DFT results

Formula  Space group  System  Functional  Remark  Result
surface reaction AlH(CH3)2Cl_ads → AlH(CH3)Cl_ads + CH3_ads at the Al/Sc-terminated (111) surface of Al3Sc  -  -  RPBE//rev-vdW-DF2  -  activation barrier from the adsorbed reactant 0.92 eV
amorphous InGaZnO4 quenched at 3 K/ps  -  O atom (bonded to 2 In and 1 Zn; 3.55 Å from the defect) at an O vacancy (charge +2; the missing O was bonded to 2 Ga and 2 Zn; nearest metals Ga at 2.1 Å, Zn at 2.2 Å, Zn at 2.3 Å, Ga at 2.3 Å and In at 3.4 Å)  r²SCAN  not checked against measurements; a learned potential made the glass; without the cell's charged background, about 0.2 eV higher per unit of positive charge; with the core hole its sign may differ  initial-state O 1s binding-energy shift (relative to its element's mean in the defect-free film) -0.16 eV; initial-state O 1s binding-energy shift (relative to the same atom without the defect) -0.19 eV
zinc-blende InP  F-43m  Nb on In's site, neutral, 2 unpaired electrons, 1e20 defects/cm³  r2SCAN + T-matrix and Boltzmann transport  this method missed its lab check; leaves out scattering by the defect's spin or reorientation  mean phonon-defect scattering rate from the mass change alone (0.5 THz) 0.0019 ns⁻¹; mean phonon-defect scattering rate from the mass change alone (1 THz) 0.041 ns⁻¹; mean phonon-defect scattering rate from the mass change alone (1.5 THz) 0.42 ns⁻¹; mean phonon-defect scattering rate from the mass change alone (2 THz) 3.4 ns⁻¹; mean phonon-defect scattering rate from the mass change alone (3 THz) 8.5 ns⁻¹
reaction Mo(NH2)Cp2* → MoCp2* + NH2* on Mo/N-terminated β-Mo2N(001)  -  -  RPBE//rev-vdW-DF2  this method puts whole depositions too far uphill  reaction energy (each species adsorbed separately) -0.32 eV
Al(CH3CH(CH2)CH3)(Me-amd) adsorbed on Al-terminated θ-CuAl2(001)  -  Me-amd: N,N'-dimethylacetamidinate  optB88-vdW//rev-vdW-DF2  the same calculation in rev-vdW-DF2 missed its lab check  formation energy (against Al(s), CH4(g), NH3(g) and H2(g)) 4.03 eV
H-terminated Si(111) (one H per top Si atom) with 5.2 H per nm² additionally adsorbed  -  removal of one surface atom as SiH4(g), 1.15 nm² cell  RPBE//r2SCAN+rVV10  not checked against measurements; a rebuilt layer, which a real surface needn't reach; an upper bound  removal energy (at the easiest site found, with any ligands taken from the surface) 1.98 eV
the gas-phase ion-pair formation e⁻ + Y(tBu)Cl2 → YCl2⁻ + tBu⁺ + e⁻  -  -  PBE0-D3(BJ)//ωB97X-D3(BJ)  not checked against measurements  thermochemical threshold energy at 0 K 7.78 eV
sulfur atom replacing aluminum at the Σ3 [1-10](111) symmetric tilt grain boundary in NiAl of CsCl type  -  one solute atom per 0.57 nm²  RPBE  not checked against measurements  Rice-Wang change in the work of separation per solute atom (negative if embrittling) (solute left where the cleavage finds it) -1.88 eV